Computed values

Crystal	Space group	System	Theory	Remark	Result
zincblende gallium arsenide	-	B_Ga–Va_Ga complex, charge -2, spin 1/2, about Cs symmetry, nucleus: As with 1 B at 2.13 Å and 2 Ga at 2.50 Å, with the most spin	HSE06	the isotropic part lacks core polarization; in a test radical the isotropic part was over 25% off the all-electron value	Fermi contact hyperfine constant of ⁷⁵As 294 MHz; b(⁷⁵As) (anisotropic hf term, A∥ = a + 2b) 191 MHz
CdMg3Te4	P-43m, cubic	In_Mg, an ordered alloy, in the growth that favours it most, with chemical potentials relative to the elements of -0.35 eV for In and -1.53 eV for Mg	r²SCAN+rVV10 with HSE06 band edges	not checked against measurements	formation energy at the VBM for charge state +1 -1.25 eV; formation energy at the VBM for charge state -1 3.26 eV
bare monoclinic HfO2(001)	-	ordered monolayer of the thiol C7H8S (R-SH → RS* + H*, R = benzyl, H* on a surface anion)	rev-vdW-DF2	not checked against measurements; the surface may rebuild to a lower form; a small difference, which magnifies errors; at one density or more, includes a rearrangement of the surface	incremental reaction energy per added molecule (2.53 → 3.79 nm⁻², negative if exothermic) -1.5 eV
4H-silicon carbide	P6_3mc, hexagonal	Mg_Si–Si_C complex, 4H polytype, charge +3, spin 1/2, on the quasi-cubic site of C and the quasi-cubic site of Si, about Cs symmetry, nucleus: Mg with 3 C at 2.15 to 2.52 Å and 3 Si at 2.37 to 2.39 Å, part of the defect, 2.37 Å from the atom with the most spin	r²SCAN on HSE06 geometries	the sign means little, as η is near 1	²⁵Mg quadrupolar coupling constant C_Q -17.4 MHz
bare amorphous InGaZnO4	-	one impact of a neutral 25 eV Ar atom, incident along the normal, on a line that passes 1.57 Å from Ga 1.9 Å below the top and 1.76 Å from O 2.2 Å below the top, slab at 0 K	r²SCAN+rVV10 on r²SCAN geometries	not checked against measurements; one trajectory, not a mean; a learned potential made the glass	post-impact energy change, relaxed slab holding the Ar plus departed species at rest, referenced to the pristine slab plus free projectile 1.69 eV
Si(111) slab with every first-layer Si terminated by a single CH3	-	reacted C2H4 (turned into C3H7 (with CH3 from the slab, on Si)), coverage 0.87 per nm²	r²SCAN on r²SCAN+rVV10 geometries	other products may be lower	vacuum level with the adsorbate relative to that of the adsorbate-free surface -0.03 eV
HCOOH adsorbed on Ir(111) precovered with 1.9 (MeCp) per nm²	-	1.61 nm² cell	RPBE//rev-vdW-DF2	the same calculation in rev-vdW-DF2 missed its lab check on clean surfaces	adsorption energy, with more negative values meaning stronger binding 0.29 eV
Nb	Im-3m	Be migration by the interstitial mechanism	RPBE on r²SCAN geometries	the same calculation in r2SCAN missed its lab check	highest transition-state energy, with the substitutional dopant as the zero of energy 1.65 eV
gaseous SiCl3(dmp)	-	name: trichloro(3-dimethylaminopropyl)silane	binary-encounter-Bethe (BEB) theory on G0W0 levels//ωB97X-D3(BJ)	not checked against measurements	electron-impact total ionization cross section (TICS) at 10 eV 0.151 Å²; electron-impact total ionization cross section (TICS) at 12 eV 0.694 Å²; electron-impact total ionization cross section (TICS) at 15 eV 3.86 Å²; electron-impact total ionization cross section (TICS) at 20 eV 10.9 Å²; electron-impact total ionization cross section (TICS) at 30 eV 20.8 Å²; electron-impact total ionization cross section (TICS) at 50 eV 28.6 Å²
thermal ALD, NiCp(NO)/N2H4, Ni on Ni(111)	-	doses: 10 Pa for 2 s then 100 Pa for 10 s, with 5 s purges	a mean-field microkinetic model on rev-vdW-DF2 (worse than guessing on published processes)	this model missed its lab check; may miss an oxide, with no Hubbard U; the model has no sink for the precursor's carbon, so any that stays limits growth; saturation is unsure, as dense layers rebuild the surface; self-limited growth	net Ni loading per cycle at T = 300 °C 2.6 atoms/nm²; net Ni loading per cycle at T = 400 °C 3.9 atoms/nm²
cubic yttrium oxide	-	Zn_Y, on the Y site with 6 O neighbours at a mean 2.28 Å, net spin 3 μB at charge +2 and 2 μB at charge +1, in a metastable form at charge +2	HSE06 + one-dimensional multiphonon theory	the same atoms are lower as another defect; the carrier changes its orbital on the way; the host also self-traps holes; from an extrapolated curve; such values missed their lab check badly, and real capture can be far faster	direct MPE hole capture cross section at 300 K (initial charge +1) 2.7e-22 cm²; direct MPE hole capture cross section at 450 K (initial charge +1) 1e-20 cm²; direct multiphonon hole capture coefficient at 300 K for the defect in charge state +1 1.9e-15 cm³/s; E_a(σ_p) near 300 K, q = +1 before capture 0.26 eV
Ge(100)-(2×1) with H-Ge-Ge-H surface dimers	-	reaction Ge-H* + Hf(NEtMe)4 → Ge-NEtMe* + HfH(NEtMe)3 (ligand's swap with surface hydrogen), 1.28 nm² cell	transition-state theory on HSE06-D3(BJ)//r²SCAN+rVV10	not checked against measurements; crowded by its periodic images; the products lie above the transition state	log10 of the rate constant in s⁻¹ from the adsorbed state at 100 °C -0.8; log10 of the rate constant in s⁻¹ from the adsorbed state at 200 °C 2.0; log10 of the rate constant in s⁻¹ from the adsorbed state at 300 °C 3.9; log10 of the rate constant in s⁻¹ from the adsorbed state at 400 °C 5.2